r2SCAN + SOC gives CaLa2O6Sn (space group No. 148) an energy separation of the spin-split valence bands of 0.00 meV, a valence-band spin-splitting constant of 0.00 eV Å, a spin splitting of the conduction band of 0.00 meV and a spin-splitting coefficient αCB of 0.00 eV Å. r2SCAN predicts that Cl4Cu2LiNa (space group No. 121) has a me* (∥ ab) of 0.40 m_e and an electron effective mass me* along the c direction of 0.43 m_e. r2SCAN predicts that AlLaMgPd2 (space group No. 129) has a DOS at the Fermi level of 0.59 per eV per atom. r2SCAN predicts that B2 ScAg (space group Pm-3m) has an interband imaginary permittivity ε″ at 0.5 eV of 71, an interband imaginary permittivity ε″ at 0.75 eV of 16, an interband imaginary permittivity ε″ at 1 eV of 6.6, an interband imaginary permittivity ε″ at 1.25 eV of 7.5, an interband imaginary permittivity ε″ at 1.5 eV of 6.9 and an interband imaginary permittivity ε″ at 2 eV of 5.7. r2SCAN+U+rVV10 gives AgCuF5 (space group No. 12) a Vzz(Ag) of -11.0 ×10²¹ V/m² and an asymmetry parameter η of the Ag EFG tensor of 0.27. r2SCAN predicts that Ti6WZn5 (space group No. 65) has an elastic tensor component C11 of 252 GPa, an elastic tensor component C12 of 35.1 GPa, an elastic tensor component C13 of 111 GPa, an elastic tensor component C22 of 235 GPa, an elastic tensor component C23 of 110 GPa and an elastic tensor component C33 of 170 GPa. r2SCAN gives Hf2Fe3Pt (space group P63/mmc) a mean atomic volume of 15.2 Å³ per atom. r2SCAN gives MgSi3Sr2Zn4 (space group No. 115) a size of the Mg NMR quadrupolar coupling CQ of 8.35 MHz and a maximum magnesium nuclear quadrupole resonance (NQR) frequency of 2.51 MHz.